Simulation summary

Crystal & Symmetry & Method & Calculated direct gap E$_g$,dir with spin-orbit coupling included [eV] & experimental value \\
\hline
monoclinic ordered Hg$_{0.5}$Cd$_{0.5}$Se & No. 8 & r2SCAN+rVV10 & 0.08 & - \\
half-Heusler TiNiPb & - & DFT (r2SCAN) & 1.15 & - \\
CsAlThSe4 & P21/m & r2SCAN+rVV10 & 2.39 & - \\
monoclinic lead chromate & No. 14 & DFT (r2SCAN) & 2.06 & band gap = 2.3 eV \\
triclinic H2 O14 P4 Ra1 Si1 & No. 2 & DFT (r2SCAN) & 6.51 & - \\
RuSbAs & Pmn21 & DFT (r2SCAN) & 0.82 & - \\
monoclinic Cs2 S2 Se1 Sn1 & No. 12 & r2SCAN+rVV10 & 2.55 & - \\
trigonal O6 Ta1 Te1 Tl1 & No. 149 & DFT (r2SCAN) & 1.73 & - \\